Computed values

Within r2SCAN meta-GGA, the (213) facet of BaY$_{2}$BeO$_{5}$ (space group No. 140) is found to have a surface energy of 1.15 J/m².
The (0001) surface of CePdBi (space group P63/mmc) was studied in r²SCAN+rVV10, where its surface energy equals 1.15 J/m².
PbLa2S3F2 (space group P4/nmm) was studied in r2SCAN meta-GGA, where its net magnetic moment equals 0.00 μB per atom.
Hg-doped AlSb (10^20.1 cm⁻³) grown at 900 °C with an anion share of 0.75 was studied in VASP (PBEsol) (remark: in holes, at the solubility limit), where its log10 of the doping limit per cm³ equals 19.95.
Within HSE06 hybrid DFT, PbZrSi2O8 (space group I-4) is found to have a calculated band gap of 3.04 eV.
A (110)-oriented surface of L21 TmCu2In was studied in learned potential, on a structure that it relaxed and DFT didn't, where its adsorption energy of H by a learned potential, which relaxed the structure equals -0.66 eV, its adsorption energy of CH3 by a learned potential, which relaxed the structure equals 0.23 eV and its adsorption energy of H less that of CH3 by a learned potential, which relaxed the structure equals -0.89 eV.
K2ZnF4 (space group I4/mmm) was studied in HSE06 hybrid DFT, where its calculated band gap equals 6.80 eV.
Mg in Al at 250 °C and −0.5 GPa was studied in PBEsol barriers and modes in the five-frequency model (remark: positive pressure is hydrostatic tension), where its log10 of the solute's D in cm²/s equals -14.73.
Within r2SCAN meta-GGA, Na$_{2}$La$_{2}$Ti$_{3}$O$_{10}$ (space group No. 139) is found to have a formation energy of -3.29 eV per atom.
Mg$_{4}$RhPt (space group No. 123) was studied in r2SCAN meta-GGA, where its density equals 6.38 g/cm³, its energy above competing phases equals 43 meV/atom, its cohesive energy equals 3.53 eV/atom and its states at Fermi level equals 0.33 per eV per atom.
Within DFT (PBE), CsFe$_{2}$P$_{2}$ (space group No. 139) is found to have a largest atomic moment of 0.33 μB, a magnetisation of 0.00 T, a size of the spin polarisation at Fermi level of 0.0 % and a lead of parallel spins over the best other order of -1 meV per magnetic atom.
Within DFT (PBE), the (110) facet of CrSi$_{2}$ (space group No. 139) (NSP calculation) is found to have a surface energy of 2.02 J/m².